{"compound": "(CH3)3CNH2* → CH3C(CH2)(CH3)NH2* + H* on Rh(111) precovered with 3.0 PF3/nm²", "system": "slab area 1.01 × 10⁻¹⁴ cm² per cell", "method": "harmonic transition-state theory on r2SCAN+rVV10//rev-vdW-DF2", "remark": "the same calculation in rev-vdW-DF2 missed its lab check on clean surfaces' barriers; any barrier to entering the layer is left out; the slab's lower magnetic state isn't used; may be too fast, as any rise to the separated fragments isn't counted", "log10 of the reaction probability per collision from the gas (300 °C, if the layer doesn't block it)": 0.0}